DFT results

Crystal & Space group & System & Functional & Applied uniaxial stress (σ > 0 for tension) [GPa] \\
\hline
Zr$_{3}$InN & Pm-3m & -3% uniaxial strain along [001], other dimensions held & BEEF-vdW & -5.108 \\